Computed values

| compound | symmetry | theory | remark | result |
|---|---|---|---|---|
| RuCu8 | I4/mmm | DFT (PBEsol) | - | elastic stiffness c33 212.7 GPa; elastic stiffness c44 95.26 GPa; isotropic Poisson ratio (VRH) 0.363; longitudinal sound speed in the polycrystalline material 5.142 km s⁻¹; transverse sound velocity v<sub>t</sub> of the polycrystalline aggregate 2.387 km s⁻¹; Debye characteristic temperature from elastic data 353.3 K |
| B<sub>2</sub>NP | R3m | hybrid DFT (HSE06) | - | elastic stiffness c33 643.8 GPa; elastic stiffness c44 194.7 GPa; isotropic Poisson ratio (VRH) 0.171; empirically estimated Vickers hardness 29.75 GPa; longitudinal sound speed in the polycrystalline material 12.46 km s⁻¹; transverse sound velocity v<sub>t</sub> of the polycrystalline aggregate 7.848 km s⁻¹ |
| InGeBiS | P3m1 | rev-vdW-DF2 | - | elastic stiffness c33 31.35 GPa; elastic stiffness c44 15.35 GPa; isotropic Poisson ratio (VRH) 0.272 |
| BaCu<sub>2</sub>P<sub>2</sub> | P4/nmm | hybrid DFT (HSE06) | - | elastic stiffness c33 115.5 GPa; elastic stiffness c44 68.54 GPa; isotropic Poisson ratio (VRH) 0.258; longitudinal sound speed in the polycrystalline material 4.839 km s⁻¹; transverse sound velocity v<sub>t</sub> of the polycrystalline aggregate 2.763 km s⁻¹; Debye characteristic temperature from elastic data 347.3 K |
| Cs<sub>2</sub>Na<sub>2</sub>OAt<sub>2</sub> | I4/mmm | hybrid DFT (HSE06) | - | elastic stiffness c33 14.60 GPa; elastic stiffness c44 1.80 GPa; isotropic Poisson ratio (VRH) 0.323 |
| Au<sub>2</sub>Ag<sub>2</sub>SnSb | R3m | DFT (PBEsol) | - | elastic stiffness c33 133.7 GPa; elastic stiffness c44 9.10 GPa; isotropically averaged Drude plasma energy 5.776 eV; ab-plane unscreened plasma frequency 5.800 eV; ħω_p,c 5.730 eV; direction-averaged ρλ 13.98 10⁻¹⁶ Ω m² |
| V<sub>3</sub>S<sub>2</sub> | I4/mmm | rVV10 | - | elastic stiffness c33 65.84 GPa; elastic stiffness c44 15.61 GPa; isotropic Poisson ratio (VRH) 0.245 |
| RhSc<sub>2</sub>AlS<sub>6</sub> | R-3 | vdW-DF2 | - | elastic stiffness c33 97.96 GPa; elastic stiffness c44 32.66 GPa; frequency of the highest optical mode at Γ in the computed cell 323.9 cm^-1; enthalpy of mixing ΔH<sub>mix</sub> from the R-3 end members RhAl<sub>3</sub>S<sub>6</sub> and RhSc<sub>3</sub>S<sub>6</sub> 33.14 meV per atom; isotropic Poisson ratio (VRH) 0.270; longitudinal sound speed in the polycrystalline material 5.776 km s⁻¹ |
| Sb6WO12 | R-3 | DFT (PBEsol) | - | elastic stiffness c33 115.5 GPa; elastic stiffness c44 18.87 GPa; frequency of the highest optical mode at Γ in the computed cell 840.1 cm^-1; isotropic Poisson ratio (VRH) 0.277; longitudinal sound speed in the polycrystalline material 2.966 km s⁻¹; transverse sound velocity v<sub>t</sub> of the polycrystalline aggregate 1.646 km s⁻¹ |
| CuGaAl | P4/nmm | DFT (PBEsol) | - | elastic stiffness c33 165.5 GPa; elastic stiffness c44 56.75 GPa; isotropically averaged Drude plasma energy 7.893 eV; ab-plane unscreened plasma frequency 8.040 eV; ħω_p,c 7.590 eV; direction-averaged ρλ 9.278 10⁻¹⁶ Ω m² |
| KNa3Te2 | P-4m2 | DFT (PBEsol) | - | elastic stiffness c33 31.05 GPa; elastic stiffness c44 6.60 GPa; isotropic Poisson ratio (VRH) 0.306; longitudinal sound speed in the polycrystalline material 3.182 km s⁻¹; transverse sound velocity v<sub>t</sub> of the polycrystalline aggregate 1.681 km s⁻¹; Debye characteristic temperature from elastic data 171.0 K |
| MgY<sub>2</sub>ScO | P4/mmm | HISS | doubtful: it relaxed to a cell whose proportions differ from the given one's by over 8% | elastic stiffness c33 184.6 GPa; elastic stiffness c44 71.88 GPa; isotropic Poisson ratio (VRH) 0.202; longitudinal sound speed in the polycrystalline material 5.870 km s⁻¹; transverse sound velocity v<sub>t</sub> of the polycrystalline aggregate 3.586 km s⁻¹; Debye characteristic temperature from elastic data 422.8 K |
| WRu3Al2 | P4/mmm | DFT (PBEsol) | - | elastic stiffness c33 374.3 GPa; elastic stiffness c44 135.8 GPa; isotropic Poisson ratio (VRH) 0.298; longitudinal sound speed in the polycrystalline material 6.048 km s⁻¹; transverse sound velocity v<sub>t</sub> of the polycrystalline aggregate 3.241 km s⁻¹; Debye characteristic temperature from elastic data 450.7 K |
| SrNbNO<sub>2</sub> | P4mm | DFT (PBEsol) | - | elastic stiffness c33 85.14 GPa; elastic stiffness c44 70.92 GPa; isotropic Poisson ratio (VRH) 0.262; longitudinal sound speed in the polycrystalline material 5.960 km s⁻¹; transverse sound velocity v<sub>t</sub> of the polycrystalline aggregate 3.386 km s⁻¹; Debye characteristic temperature from elastic data 470.0 K |
| TaHfW<sub>4</sub>Mo<sub>2</sub> | P-4m2 | DFT (PBEsol) | - | elastic stiffness c33 437.4 GPa; elastic stiffness c44 99.93 GPa; isotropic Poisson ratio (VRH) 0.317; longitudinal sound speed in the polycrystalline material 5.006 km s⁻¹; transverse sound velocity v<sub>t</sub> of the polycrystalline aggregate 2.594 km s⁻¹; Debye characteristic temperature from elastic data 341.6 K |
| Ru2InSn | P4/mmm | DFT (PBEsol) | - | elastic stiffness c33 303.5 GPa; elastic stiffness c44 93.64 GPa; isotropically averaged Drude plasma energy 5.562 eV; ab-plane unscreened plasma frequency 5.532 eV; ħω_p,c 5.622 eV; direction-averaged ρλ 12.05 10⁻¹⁶ Ω m² |